First-principles data

1. YGaPb (P6̄2m): LDA (remark: doubtful: it includes the strain energy of another functional's geometry) energy of formation -0.44 eV/atom
2. Mo₃CP₂ (R32), B-for-C substitution, 1 out of 4: PBEsol density of states within about 0.4 eV of the Fermi level 0.416 states/eV per atom
3. TaMoS₂Te₂ (P6̄m2): r²SCAN density of states within about 0.4 eV of the Fermi level 0.475 states/eV per atom
4. TlGaSeTe (P3m1), 2D sheet, 1L nanosheet: HSE06 (remark: doubtful) ionization energy 5.54 eV
5. Ni3Sn3Bi (Cm), (010) surface, 10.2 Å film: r²SCAN mean distance to the nearest neighbour 2.573 Å, distance between the film's outermost nuclei 8.580 Å, shortest distance between two atoms 2.494 Å
6. ordered Zr₀.₆Ti₀.₄N (C2/m), (100) surface, 10.6 Å thick film: PBE surface energy 1.68 J/m2
7. Ca3Ag3P2Bi (P3), Se substituting for P (next to 3 Ag and 6 Ca), 1 in 6: r²SCAN (remark: doubtful: it includes the strain energy of another functional's geometry) substitution energy -0.12 eV
8. In₂Al₃AsSb₄ (R3m), (112̄0) surface, 8.9 Å thick film: PBE surface energy 0.39 J/m2